## triclinic Li<sub>4</sub>MnFe<sub>3</sub>B<sub>4</sub>O<sub>12</sub> (space group P1)
r2SCAN results
energy of formation: -2.17 eV per atom

## triclinic AlNaK<sub>2</sub>O<sub>3</sub> (space group P-1)
r2SCAN results
volume: 15.3 Å³ per atom

## orthorhombic Al<sub>4</sub>CoGd (space group Cmcm), (010) slab
r2SCAN results
surface energy: 1.51 J/m²

## Ta2VO6 (space group P42/mnm)
r2SCAN results
shear modulus: 95 GPa
Young's modulus: 247 GPa

## cubic Ga<sub>4</sub>Co<sub>3</sub>Fe (space group Im-3m)
OFR2 results
calculated band gap: 0.00 eV

## La4Ni3Sn4 (space group R3)
r2SCAN results
net moment: 0.00 μB per atom

## Li4Fe7O12 (space group P21)
r2SCAN+U results
shear modulus: 81 GPa
Young's modulus: 204 GPa

## monoclinic KBPO<sub>4</sub>F (space group Cc)
r2SCAN results
net moment: 0.00 μB per atom

## orthorhombic LiSi<sub>3</sub>P<sub>3</sub> (space group Pmc2<sub>1</sub>)
AMSET (on r2SCAN's bands) results
mobility of electrons in the cell: 76.4 cm²/(V s)
mobility of holes in the cell: 46.0 cm²/(V s)

## rhombohedral ordered YTe<sub>0.5</sub>Se<sub>0.5</sub> (space group R3m)
r2SCAN results
shear modulus: 42 GPa
Young's modulus: 106 GPa

## CoOF (space group P21)
r2SCAN+U results
largest altermagnetic splitting: 0.18 eV
mean altermagnetic splitting: 0.038 eV
lead of the best altermagnetic order over the best other: 7.2 meV per magnetic atom

## triclinic Sr<sub>2</sub>Te<sub>3</sub> (space group P-1)
r2SCAN+rVV10 results
energy of formation: -1.51 eV per atom